Within r²SCAN, ScNbAl2 in P4/mmm is found to have an interband ε2 (0.5 eV) of 56, an interband ε2 (0.75 eV) of 33, an interband ε2 (1 eV) of 29, an interband ε2 (1.25 eV) of 19, an interband ε2 (1.5 eV) of 18 and an interband ε2 (2 eV) of 16.
Within r²SCAN, HfAl2Ge in I4/mmm is found to have an interband ε2 (0.5 eV) of 12, an interband ε2 (0.75 eV) of 8.5, an interband ε2 (1 eV) of 47, an interband ε2 (1.25 eV) of 30, an interband ε2 (1.5 eV) of 24 and an interband ε2 (2 eV) of 32.
AlZn₄Ag₆ in Cmcm, #63 was studied in r²SCAN, where its interband ε2 (0.5 eV) equals 51, its interband ε2 (0.75 eV) equals 24, its interband ε2 (1 eV) equals 29, its interband ε2 (1.25 eV) equals 27, its interband ε2 (1.5 eV) equals 33 and its interband ε2 (2 eV) equals 15.
Within r²SCAN, ScHf2Co in Pnma is found to have an interband ε2 (3 eV) of 14 and an interband ε2 (5 eV) of 7.5.